Compound	System	Method	Remark	Result
freestanding (011)-oriented monoclinic ZrO2 (P21/c) thin film with a thickness of 8 cation layers	with 1 × (O replaced by 2 Cl) on each face per 38 Å² cell	r²SCAN+rVV10	not checked against measurements	average net cation charge from Bader analysis in cation layer 1 from the surface, mean of both surfaces 2.61 e; average net cation charge from Bader analysis in cation layer 2 from the surface, mean of both surfaces 2.66 e; average net cation charge from Bader analysis in cation layer 3 from the surface, mean of both surfaces 2.68 e; average net cation charge from Bader analysis in cation layer 4 from the surface, mean of both surfaces 2.67 e
isolated slab with 6 metal-atom layers built from bulk ferroelectric Pca21 Hf0.5Zr0.5O2 in the (100) orientation	polar axis c, Hf and Zr in alternate planes, with 1 HF taken up on each face per 26 Å² cell	r²SCAN+rVV10	not checked against measurements	average cation Bader charge in cation layer 1 (counted from the positive polar surface) 2.67 e; average cation Bader charge in cation layer 2 (counted from the positive polar surface) 2.67 e; average cation Bader charge in cation layer 3 (counted from the positive polar surface) 2.67 e; average cation Bader charge in cation layer 4 (counted from the positive polar surface) 2.67 e; average cation Bader charge in cation layer 5 (counted from the positive polar surface) 2.67 e; average cation Bader charge in cation layer 6 (counted from the positive polar surface) 2.67 e